DFT results

amorphous InZnO_x (In/Zn = 1/5), Zn atom (neighbours O at 1.94, 1.95 and 2.02 Å; H at 1.77 Å; nearest metal Zn at 2.70 Å; 1.77 Å from the defect) at an O vacancy holding one H (charge +1; as H on metal; the missing O was bonded to 4 Zn; nearest metals Zn at 1.9 Å, Zn at 1.9 Å, Zn at 2.1 Å, Zn at 2.6 Å and Zn at 3.2 Å) | r2SCAN (remark: not checked against measurements; a learned potential made the glass; without the cell's charged background, about 0.2 eV higher per unit of positive charge; with the core hole its sign may differ) | initial-state Zn 1s core-level shift (CLS) from the mean Zn binding energy in the defect-free film: 0.95 eV | initial-state Zn 1s core-level binding energy shift relative to the same atom in the defect-free structure: 0.99 eV